Computed values

## amorphous Ga-Zn-O with Ga:Zn = 5:1, Ga atom (neighbours O at 1.87, 1.89 and 1.92 Å; H at 1.81 Å; nearest metal Ga at 2.62 Å; 1.58 Å from the defect) at an O vacancy holding one H (charge 0; as H on metal; the missing O was bonded to 2 Ga and 1 Zn; nearest metals Ga at 1.6 Å, Ga at 1.9 Å, Zn at 2.3 Å, Ga at 3.0 Å and Ga at 3.3 Å)
HSE06 on r²SCAN geometries results
remark: not checked against measurements; a learned potential made the glass; this method's Ga and In couplings were 30 to 70% too small in two measured radicals; the isotropic part lacks core polarization; this form is never the stable one in HSE06
isotropic ⁶⁹Ga hyperfine coupling: 576 MHz
principal ⁶⁹Ga hyperfine value (smallest in size): 533 MHz
principal ⁶⁹Ga hyperfine value (middle in size): 542 MHz
principal ⁶⁹Ga hyperfine value (largest in size): 654 MHz